{"formula": "Si", "case": "point defect Au_{Si}, charge 0, spin 1/2, about C1 symmetry, nucleus: Si with 4 Si at 2.35 to 2.36 Å, 5.96 Å from the atom with the most spin", "xc": "PBEsol on HSE06 geometries", "remark": "not the lowest state that a search found; the ground state is unsure; the isotropic part lacks core polarization", "isotropic ²⁹Si hyperfine parameter A_iso [MHz]": -13.8, "²⁹Si anisotropic HFCC A_aniso (A∥ = A_iso + 2A_aniso) [MHz]": -3.04}